When the reaction Ni(CH2CHCH2)(Cp)* → Ni(CH2CHCH2)* + (Cp)* on Ni-terminated δ-Ni2Si(100) (axes b < a < c) precovered with 1.9 CH2CHCH2 per nm² (1.05 nm² cell) is calculated with harmonic transition-state theory on optB88-vdW//rev-vdW-DF2 (remark: the same calculation in rev-vdW-DF2 missed its lab check on clean surfaces' barriers; the layer rearranges into a higher form than its reference, and a lower one may exist; an adsorbate's ring lies on the surface, and has nearly left its metal; may be too fast, as any rise to the separated fragments isn't counted), the log10 of the forward rate coefficient in s⁻¹ at 200 °C is 11.3, the log10 of the forward rate coefficient in s⁻¹ at 300 °C is 11.6 and the log10 of the forward rate coefficient in s⁻¹ at 400 °C is 11.9.